PBE+U run on MgZnHf₂O₆ in R3 (remark: doubtful: it includes the strain energy of another functional's geometry) finished: enthalpy of mixing ΔH_mix from the R3c end members ZnHfO₃ and MgHfO₃ = 0.156 meV/atom